When the (10-10) surface of 4H-SiC [P63mc] (8.0 Å film, hydrogen-capped) is calculated with GGA-PBEsol, the E_vac − E_VBM is 5.01 eV.
When the (001) surface of β-TaNO [P21/c] (10.3 Å film) is calculated with SCAN, the E_vac − E_VBM is 7.22 eV.
When the rhombohedral Al2PSb (11-20) surface [R3m, #160] (d_slab = 10.3 Å) is calculated with HSE, the E_vac − E_VBM is 5.36 eV.
We ran r2SCAN+rVV10 on the (11-20) surface of GeSi3 [R3m] (3.9 Å film, hydrogen-capped) and found that its E_vac − E_VBM is 5.18 eV.